Calculated properties

formula	space group	case	method	remark	result
AlN(0001) with 3/4 ML of F (1 ML = one per top-layer Al atom)	-	surface Al atom (bonded to F and 3 N; 1.7 Å below the adsorbate-free surface's top heavy atom; one of 2 alike) beside intact adsorbed WF6, coverage 1.00 per nm²	r2SCAN ΔSCF on r2SCAN+rVV10 geometries	its lab check passed, but had no case like this; the slab has an unscreened polarization field; the slab's own field lowers the top's lines by roughly 0.55 eV against the substrate's; a bond of the surface opens	aluminum 2p3/2 core-electron binding energy shift (ΔCEBE) from the same level in the substrate -0.34 eV; initial-state contribution to the Al 2p3/2 core-level shift relative to the substrate peak -0.77 eV
CH3CCH on Al-terminated Ni2Al3(10-11)	-	-	rev-vdW-DF2	this method missed its lab check	adsorption energy E_ads (negative = bound) -2.66 eV; formation energy w.r.t. CH4(g) + H2(g) 2.17 eV
hydroxylated α-cristobalite SiO2(101) (single silanols, 4.9 OH/nm²)	-	surface O atom (bonded to H and Si, and to Mg of the adsorbate; level with the adsorbate-free surface's top heavy atom) beside the adsorbed product of the step O-Mg(EtCp)* + O3 → O-Mg(EtCpO3)* (earlier: Mg(EtCp)2 binds at O-H and loses EtCp as EtCpH), coverage 0.61 per nm²	r2SCAN+rVV10	the product may have lower forms	bond distance R(O–H) 0.96 Å; bond distance R(O–Si) 1.67 Å; distance from surface O to the bonded Mg atom of the adsorbate 2.11 Å
a-HfO2 (6.7 OH/nm²)	-	N atom (in C6H16HfN2; bonded to 2 C and Hf; one of 2 alike) of the adsorbed product of the step O-H* + O-Hf(NEtMe)3* → (O)2Hf(NEtMe)2* + HNEtMe (earlier: Hf(NEtMe)4 binds at O-H and loses NEtMe as HNEtMe), coverage 0.84 per nm²	r2SCAN ΔSCF on r2SCAN+rVV10 geometries	not checked against measurements; one small patch, and a learned potential made the glass; the product may have lower forms	ΔBE(N 1s) relative to N bonded to 2 C and 1 Hf in Hf(NEtMe)4(g) -0.94 eV; N 1s core-level shift in the initial-state approximation, referenced to N bonded to 2 C and one Hf in the free Hf(NEtMe)4 molecule -0.20 eV; screening part of the N 1s CLS (ref. N bonded to 2 C and Hf in TEMAH gas) -0.74 eV
ordered Mg0.75Cd0.25Te	P-43m, no. 215	Ru_i center, an ordered alloy	DFT-HSE06	a lower state may be missing; a further charge may be stable; this method missed its lab check	highest stable charge state 2 e; q_min (lowest stable charge state) -1 e
clean Ir(111) single-crystal surface	-	ordered monolayer of the carboxylic acid C7H5F9O2 (R-COOH → RCOO* + ½ H2, R = 1H,1H,2H,2H-perfluorohexyl), 3.14 molecules per nm², 2 per cell	rev-vdW-DF2	this kind of calculation missed its lab check	film thickness from the topmost atom of the uncoated substrate to the topmost atom of the monolayer, ignoring hydrogen 9.7 Å
H interstitial in an amorphous In-Ga mixed oxide (In:Ga = 1:5 by moles of metal)	-	180-atom sample no. 3	HSE06 (relaxed in HSE06) + transition-state theory with r2SCAN prefactors	a learned potential made the glass; the activation energy is too high, to judge by measurements	log₁₀ Dq (cm² s⁻¹), q = +1, at 100 °C -21.9; log₁₀ Dq (cm² s⁻¹), q = +1, at 200 °C -17.5
amorphous InGaZnO4 with a surface OH density of 6.9 nm⁻²	-	band of the Al-Cl stretch of Cl bonded to Al (one mode per cell) at the reacting site before the step O-H* + O-AlCl2* → (O)2AlCl* + HCl (earlier: AlCl3 monomer binds at O-H and loses Cl as HCl), 1.2 nm² cell	r2SCAN+rVV10	not checked against measurements; one small patch, and a learned potential made the glass; other bonds also changed, which the equation doesn't show	per-cell infrared absorption intensity for light polarized normal to the surface 44 km/mol